Simulation summary

With RPA on r2SCAN's orbitals, we obtain for a single Ag impurity in phosphosilicate glass at 1 P : 8 Si (charge +1, mean over cells) (remark: not checked against measurements; the glass is a bond-switching model; from 1 of 3 cells) a ΔEm relative to r2SCAN for migration 10 Å from the lowest site of -0.04 eV.